| Formula | Space group | Case | Method | Result |
|---|---|---|---|---|
| SbBO3 | Cc, no. 9 | recoil-free γ-ray resonance absorption by antimony-121 | r2SCAN+rVV10 | isomer shift against InSb (Sb) -5.43 mm/s; quadrupole coupling (Sb) 13.66 mm/s; field gradient Vzz (Sb) -31.2 ×10²¹ V/m²; field gradient's asymmetry (Sb) 0.07 |
| BaAu3Bi | C2/m, no. 12 | - | r2SCAN+rVV10 | volume 25.9 Å³/atom |
| RbTlSe5 | Cm | - | r2SCAN+rVV10 | distance to the next valence band 0.64 eV |
| FrAuBr2Cl | I4/mmm, no. 139 | - | r2SCAN+rVV10 | mean Bader basin volume (Fr) 42.7 Å³; mean Bader basin volume (Au) 21.2 Å³; mean Bader basin volume (Br) 33.9 Å³; mean Bader basin volume (Cl) 30.9 Å³ |
| C11H11NO2 | P21, no. 4 | - | r2SCAN+rVV10 shifted to the HSE06 gap | onset of direct absorption at 1 per μm 4.99 eV; calculated onset above band gap 0.19 eV; onset of direct absorption at 10 per μm 5.28 eV; direct absorption at 589 nm 0.00 per μm; efficiency of an ideal solar cell 0.5 μm thick by direct absorption 0.0 % |
| Rb4OsO4 | I4/m | - | r2SCAN | electrons per atom (filled shells, Rb 4p) 5.9; band centre from the valence band top (filled shells, Rb 4p) -11.73 eV; electrons per atom (filled shells, Os 5d) 5.7; band centre from the valence band top (filled shells, Os 5d) -3.54 eV; electrons per atom (filled shells, O 2p) 5.1; band centre from the valence band top (filled shells, O 2p) -3.32 eV |
| AuCd3 | P63cm, no. 185 | - | r2SCAN | states at the Fermi level per eV per atom of its element (Au 5d) 0.031; states at the Fermi level per eV per atom of its element (Cd 4d) 0.003 |
| CaAg11Al | C2/m, no. 12 | - | r2SCAN | mean Bader basin volume (Ca) 15.0 Å³; mean Bader basin volume (Ag) 19.7 Å³; mean Bader basin volume (Al) 11.0 Å³ |